First-principles data

Task: estimate the DFT-r2SCAN result for the (010) surface plane of SnSi<sub>2</sub> (tin silicide) (Imm2) (film thickness: 6.1 Å, termination: H) (remark: doubtful: it includes the strain energy of another functional's geometry).
Answer: surface energy γ relative to the bulk crystal and gas-phase H<sub>2</sub> 0.306 J m-2